Computed values

formula; space group; method; result
Fe9HfY2; No. 166; r2SCAN; "local magnetic moment on Y -0.48 μB; local magnetic moment on Hf -0.64 μB"
CaMg2Y; No. 123; r2SCAN; local magnetic moment on Y 0.15 μB
K4Pu3Te8Zr; No. 166; r2SCAN+rVV10; "local magnetic moment on Pu 5.12 μB; local magnetic moment on Zr 0.21 μB"
NiPt2; I41/amd; r2SCAN; local magnetic moment on Ni 1.00 μB
CoS5Y6; No. 12; r2SCAN; local magnetic moment on Co -0.88 μB
MnNa4Pu3S8; No. 166; r2SCAN; "local magnetic moment on Mn -4.44 μB; local magnetic moment on Pu 4.48 μB"
EuAlB3O7; Cmme; r2SCAN; local magnetic moment on Eu 6.79 μB
Mn3OF5; C2/m; r2SCAN+U; local magnetic moment on O -0.08 μB
Cl6Hg3PaTe2; No. 14; r2SCAN+rVV10; local magnetic moment on Pa 0.92 μB
AgLi3Pu2S6; No. 12; r2SCAN; "local magnetic moment on Ag -0.05 μB; local magnetic moment on Pu 4.05 μB"
Mo2MnB2; Immm; r2SCAN; "local magnetic moment on Mo -0.04 μB; local magnetic moment on Mn 2.21 μB"
Na2Sr3PaSe6; C2/m; r2SCAN+rVV10; local magnetic moment on Pa 0.99 μB
Am6NpO12; No. 148; r2SCAN+U; "local magnetic moment on Np 2.03 μB; local magnetic moment on Am 5.23 μB"
Co4Hf5Mn; No. 123; r2SCAN; local magnetic moment on Mn -0.29 μB
CeCu2KP2; No. 164; r2SCAN; local magnetic moment on Ce 0.89 μB
FeS2Ti6; No. 189; r2SCAN; local magnetic moment on Fe 1.01 μB
Ca2CuY; No. 99; r2SCAN; local magnetic moment on Y 0.06 μB
K2CoCl2F2; C2/m; r2SCAN+U; "local magnetic moment on Co 2.54 μB; local magnetic moment on Cl 0.05 μB; local magnetic moment on F 0.04 μB"
Li4PaPu3S8; No. 166; r2SCAN; "local magnetic moment on Pa 1.01 μB; local magnetic moment on Pu 4.89 μB"
Fe3Pd12Zn; P4/mmm; r2SCAN; local magnetic moment on Zn -0.03 μB
IrF4 (iridium tetrafluoride); No. 64; r2SCAN+rVV10; local magnetic moment on Ir 0.45 μB
Np2Rb3S6Y; No. 12; r2SCAN+rVV10; local magnetic moment on Np 3.64 μB
O4Pd2Sr; No. 88; r2SCAN; "local magnetic moment on Pd 0.47 μB; local magnetic moment on O 0.20 μB"
Co6LaY12; No. 204; r2SCAN; "local magnetic moment on La 0.47 μB; local magnetic moment on Y -0.10 μB; local magnetic moment on Co 1.00 μB"